First-principles data

PET-OMAD-S (machine-learned potential) gives orthorhombic CuBiBaTe$_{3}$ (Cmcm) a formation energy of -0.66 eV per atom.
OFR2 gives ZrTiNi4Te6 (Pm) (remark: doubtful: it includes the strain energy of another functional's geometry) a formation energy of -0.54 eV per atom.
PBEsol gives Sr2AgAuO4 (C2/m) a formation energy of -1.59 eV per atom.
LDA predicts that hexagonal SnZr$_{2}$P (P6$_{3}$/mmc) (remark: doubtful: it includes the strain energy of another functional's geometry) has a formation energy of -1.08 eV per atom.
r²SCAN predicts that trigonal Pd$_{2}$Co$_{9}$Fe (P3m1) has a formation energy of 0.05 eV per atom.
rev-vdW-DF2 predicts that tetragonal Ni$_{4}$YSi$_{6}$ (I$\bar{4}$2m) (remark: doubtful: it includes the strain energy of another functional's geometry) has a formation energy of -0.44 eV per atom.
PBEsol gives tetragonal BiTi$_{2}$ScO$_{6}$ (I4mm) a formation energy of -2.62 eV per atom.
PBEsol predicts that orthorhombic AgCNO (Pnnm) has a formation energy of -0.12 eV per atom.